harmonic transition-state theory on r2SCAN+rVV10//rev-vdW-DF2 predicts that CCCHCHCHCC(ads) → CCHCHCHCC(ads) + C(ads) on Rh(100) (remark: the same calculation in rev-vdW-DF2 missed its lab check on barriers; the barrier may be far too high, as the path may not begin at the reactant's lowest pose) has a log10(kf/s⁻¹) at 200 °C of -3.0, a log10(kf/s⁻¹) at 300 °C of 0.0, a log10(kf/s⁻¹) at 400 °C of 2.1 and a log10 of the reverse reaction rate per site in s⁻¹ at unit coverages and 300 °C of -6.0.